DFT results

With hybrid DFT (HSE06), we obtain for N on O's site near the interface of SiO2 on the polar faces of GaN (2.6 Å into the amorphous SiO2 from interface 2, the N face, (000-1), of GaN against SiO2, at a site bonded to 2 Si) (remark: one site in one model; this method missed its lab check) an A_iso(14N) of the atom with the highest spin population, q = 0 of 35.1 MHz.
With hybrid DFT (HSE06), we obtain for N_O point defect close to the interface of amorphous HfO2 on amorphous InGaZn4O7 (a-HfO2 side, 0.7 Å from interface 2, site with 3 Hf nearest neighbors) (remark: one site in one model; this method missed its lab check) an A_iso(14N) of the atom with the highest spin population, q = +2 of 17.8 MHz.